First-principles data

compound, space group, case, functional, remark, result
Cl-terminated Si₀.₅Ge₀.₅(100)-(2×1) (one Cl per dimer atom), -, "one impact of a neutral 25 eV Kr atom, incident along the normal, on a line that passes 0.53 Å from Cl 2.0 Å above the top and 1.22 Å from Ge at the top, slab at 0 K, depths below the host's highest atom, negative above it", r2SCAN molecular dynamics, "one trajectory, not a mean", projectile's kinetic energy 1.3 fs into the simulation 25.02 eV; projectile's kinetic energy 9.8 fs into the simulation 24.96 eV; projectile's kinetic energy 18.5 fs into the simulation 24.11 eV; projectile's kinetic energy 27.5 fs into the simulation 19.12 eV; projectile's kinetic energy 33.7 fs into the simulation 12.16 eV; projectile's kinetic energy 41.1 fs into the simulation 6.19 eV
C on O's site near the interface of amorphous Al2O3 on bixbyite In2O3(001), -, 6.2 Å into the bixbyite In2O3 from interface 1, HISS, one site in one model; a metastable level in HSE06; the defect moves or rebonds away from this site; a nearby site is lower; a lower state of another sort isn't counted; includes a wider rearrangement of the stack; an unsure charge correction; the same calculation in HSE06 missed its lab check, (+5/+4) charge-transition level measured from the valence-band top of bixbyite In₂O₃ 2.14 eV
gaseous TeF2, -, name: tellurium difluoride, binary-encounter-Bethe (BEB) theory on G0W0 levels//ωB97X-D3(BJ), not checked against measurements, Maxwell-averaged electron ionisation rate coefficient ⟨σv⟩ at Te = 2 eV 2.5e-16 m³/s; Maxwell-averaged electron ionisation rate coefficient ⟨σv⟩ at Te = 3 eV 1.7e-15 m³/s; Maxwell-averaged electron ionisation rate coefficient ⟨σv⟩ at Te = 5 eV 9.3e-15 m³/s; Maxwell-averaged electron ionisation rate coefficient ⟨σv⟩ at Te = 10 eV 4.6e-14 m³/s
"NH₂/OH/NH-terminated a-Si₂N₂O (1.7, 3.4 and 3.4 groups/nm², respectively)", -, "etch step (*NH)2(*O)Si(OH) + HF(g) → (*NH)2SiF(OH) + *OH (HF breaking the Si-O back bond, with a neighbouring group of the surface as the proton's relay), at the Si that starts bonded to O at 1.62, O at 1.66, N at 1.70 and N at 1.73 Å, whose 1.66 Å bond breaks, 1.18 nm² cell", rev-vdW-DF2//r2SCAN+rVV10, "not checked against measurements; one patch of a glass that a learned potential made; one site of one small amorphous model; the surface is metastable, as it has a lower form", adsorption energy E_ads before reaction (negative = exothermic) -0.81 eV
bare monoclinic HfO2(-111), -, "C atom (bonded to H, C and 2 Co) of intact adsorbed dicobalt hexacarbonyl tert-butylacetylene, coverage 0.76 per nm²", r2SCAN ΔSCF on r2SCAN+rVV10 geometries, "its lab check passed, but had no case like this; at best metastable, as a reacted form is lower", "C 1s binding energy (referenced to the vacuum level of the adsorbate-free surface, calibrated to one measured line) 288.89 eV"
ZrS₂, "P3̄m1, no. 164", "1T polytype, in shear on (0001) along [2-1-10], other stresses relaxed", optB88-vdW, "the indices depend on the axes' setting, which may be turned 180° about c from the usual one", τ_true(γ = 1.4%) 0.13 GPa; τ_true(γ = 3.5%) 0.30 GPa; τ_true(γ = 7%) 0.48 GPa; τ_true(γ = 8.8%) 0.51 GPa; τ_true(γ = 10.5%) 0.50 GPa; τ_true(γ = 14%) 0.40 GPa
reaction Co(iPr-amd)2* + H* → Co(iPr-amd)* + HiPr-amd* on Co/Si-terminated CoSi2(110), -, "HiPr-amd: N,N'-diisopropylacetamidine, iPr-amd: N,N'-diisopropylacetamidinate", RPBE//rev-vdW-DF2, this method puts whole depositions too far uphill, reaction energy with each species adsorbed separately -3.03 eV
low-cristobalite SiO₂(101) (single-silanol coverage: 4.9 nm⁻²), -, "band of the skeletal bend at C bonded to three C and Hf (mixed with the skeletal bend at Hf bonded to six C and two O; skeletal bend at CH bonded to two C and Hf; the lower in wavenumber of 2 such; one mode per cell) at the reacting site after the step O-H* + Hf(MeCp)2Me(OMe) → O-Hf(MeCp)Me(OMe)* + MeCpH, 1.6 nm² cell", GGA-PBEsol, such values missed their lab check in r2SCAN+rVV10; the product may have lower forms, harmonic vibrational frequency 321 1/cm
clean Mo(110) surface, -, "gain peak (mostly the symmetric C-H stretch of CH3 bonded to C) in the infrared difference spectrum (after less before, reacting groups only, field normal to the surface, 20 cm-1 line width) of the step ZnEt2 → ZnEt* + Et*, 1.1 nm² cell", r2SCAN+rVV10, not checked against measurements; the product may have lower forms, ΔIIR gained per cell (equal-height single line) 1.8 km/mol
GaN, -, "Cd–Mn complex (Cd_Ga–Mn_Ga), in its lowest form at each charge", HSE06 hybrid DFT, not checked against measurements, trap level Et − Ev (0/-1) 1.33 eV; pressure coefficient of the (0/-1) charge transition level with respect to the valence band edge 14 meV/GPa; ∂(E_CBM − ε(0/-1))/∂P 24 meV/GPa
C, "P6₃/mmc, no. 194", "(101̄0) surface, graphitic structure, 17.0 Å slab, relaxed in the 1×1 cell, a cut that shares one atomic plane's atoms between the two sides, for the C atom 1.92 Å below the outermost atom", r2SCAN+rVV10, "may depend on the slab's thickness; the clean faces are a reconstruction, which may need heat to form", out-of-plane displacement Δz from the bulk site (positive outward) -0.01 Å; in-plane displacement from the bulk position 0.21 Å; q_Bader 0.06 e; shortest C-C interatomic distance 1.419 Å
Al(CH₃)₂Cl* → Al(CH₃)Cl* + CH₃* on CH₂CHCH₂-precovered (3.2 nm⁻²) Al/Ni-terminated NiAl(110), -, 0.94 nm² cell, optB88-vdW//rev-vdW-DF2, "the same calculation in rev-vdW-DF2 missed its lab check on clean surfaces' barriers; the barrier may be too high, as the path starts above the reactants' lowest state; the saddle has no imaginary mode on a rigid slab", "energy barrier for the surface reaction from the adsorbed initial state 0.70 eV; ETS relative to the gas-phase reactant -0.44 eV; transition-state energy relative to that on the clean surface, both referenced to the gas phase 0.48 eV"
amorphous phase of In-Ga-Zn-O with 3:1:2 cation stoichiometry, -, "In atom (bonded to 5 O; to 6 O without the defect; 3.72 Å from the defect) at an O vacancy with one H 2.0 Å away (charge -1; as H on metal; the missing O was bonded to 3 In; the metals nearest to the vacant site are In at 1.7 Å, In at 1.7 Å, In at 2.2 Å, Ga at 3.6 Å and Ga at 3.6 Å)", LAK on r2SCAN geometries, "such values missed their lab check, which had only other elements; a learned potential made the glass; metals trap two of the electrons, and in HSE06 such forms are almost never as stable as charge +1", nuclear quadrupole interaction constant C_Q(¹¹⁵In) -333 MHz
monoclinic ZrO2, P21/c, "C on O's site next to F on O's site, charge 0, spin 1/2, on the O site with 4 Zr at a mean 2.21 Å and the O site with 3 Zr at a mean 2.09 Å, about C1 symmetry, nucleus: O with 4 Zr at 2.15 to 2.30 Å, 2.59 Å from the atom with the most spin", PBEsol on HSE06 geometries, this charge is never the stable one, isotropic ¹⁷O HFCC -17.7 MHz; A_dip(¹⁷O) (A∥ = A_iso + 2A_dip) -10.8 MHz; CQ(¹⁷O) -1.28 MHz; integrated spin magnetization in the atom's Voronoi volume 0.073 electrons
the reaction CH3CH2I* → C2H5* + I* on Ru(0001) precovered with 2.9 PF3 per nm², -, 1.02 nm² cell, r2SCAN+rVV10//rev-vdW-DF2, the same calculation in rev-vdW-DF2 missed its lab check on clean surfaces' barriers; any barrier to entering the layer is left out, ETS relative to the gas-phase reactant -1.32 eV
CH₃OH* → CH₃O* + H* on Cp-precovered Rh(111) (1.9 Cp/nm²), -, 1.57 nm² cell, rev-vdW-DF2, this method missed its lab check on clean surfaces' barriers, energy barrier for the surface reaction from the adsorbed initial state 0.66 eV; reverse activation energy relative to the separately adsorbed products 0.78 eV